r2SCAN on r2SCAN+rVV10 geometries predicts that a C atom (in a molecule with no bond to the surface; bonded to H and 2 O) of intact adsorbed HCOOH on OH/H-terminated Si(100)-(2×1) (one of each per dimer, all OH on the same side of the dimer row) (coverage 0.85 per nm²) (remark: at best metastable, as a reacted form is lower; less sure, as electrons probably drifted into a level that the hole pulls down; a charge-transfer final state, so the main line may lie higher) has an atoms-in-molecules (AIM) charge on C with the core vacancy present and its charge counted of 0.42 e and a Bader electron gain ΔN of the adsorbate in response to core ionization (overestimates the transferred charge) of 0.57.

LDA predicts that wurtzite-type AlN with indium on 16.7% of the cation sites, filling adjoining basal planes sequentially (stress-free, Al40In8N48 cell) (remark: the same calculation in r2SCAN+rVV10 missed its lab check) has an electronic dielectric constant in the basal plane of 4.88 and an ε$_{∞}$,∥ of 5.15.